The Fe_{In} defect in zinc-blende InP (charge -1, 4 unpaired electrons) was studied in r²SCAN, where its distance from Fe to P (the 4 nearest P) equals 2.38 Å and its stretching force constant between Fe and P (the 4 nearest P) equals 4.4 eV/Å².